At the PBE0-D3(BJ) level, gaseous Ta(NtBu)(NH2)3 shows a shortest Ta-N bond length (center to ligand) of 1.761 Å, a largest Ta-N separation between central Ta and a ligand N of 1.991 Å, an IAO charge on the central Ta of 1.47 e and a QTAIM charge on the central Ta of 2.61 e.
According to PBE0-D3(BJ), gaseous Ta(NtBu)H(NEtMe)2 has a shortest Ta-N bond length (center to ligand) of 1.760 Å, a largest Ta-N separation between central Ta and a ligand N of 1.982 Å, a d(Ta-H), centre to ligand of 1.798 Å, an IAO charge on the central Ta of 1.26 e and a QTAIM charge on the central Ta of 2.42 e.
At the ωB97X-D3(BJ) level, gaseous Ta(NtBu)(NMe2)2 (name: (tert-butylimido)bis(dimethylamido)tantalum) shows a distance from the Ta centre to the nearest ligand N atom of 1.770 Å, a maximum centre-to-ligand Ta–N distance of 2.004 Å, a θ_min(N–Ta–N) of 114 ° and a largest ∠N–Ta–N of 132 °.